Simulation summary

Q: What does transition-state theory on optB88-vdW//r2SCAN+rVV10 (no better than guessing on published processes) give for the initial uptake of bis(ethylcyclopentadienyl)ruthenium after the inhibitor bis(dimethylamino)dimethylsilane (100 Pa; a full layer wherever it stays) on pristine Mo(110) against a methylated amorphous SiO2 model of SiOCH bearing 2.8 Si-CH3 and 1.4 OH groups per nm² (partial pressure of the precursor: 10 Pa) (remark: r2SCAN+rVV10 missed its lab check on sticking probabilities; first steps on ideal surfaces, not a film's selectivity; one patch of a glass that a learned potential made; the slab may have a lower form; this approach missed its lab check on selectivity; uptake on Mo(110) may be too high; uptake on SiOCH may be too high)?
A: The log10 of the uptake rate on Mo(110) over that on SiOCH (150 °C) is 18.2, the log10 of the uptake rate on Mo(110) over that on SiOCH (250 °C) is 13.6 and the log10 of the uptake rate on Mo(110) over that on SiOCH (350 °C) is 10.6.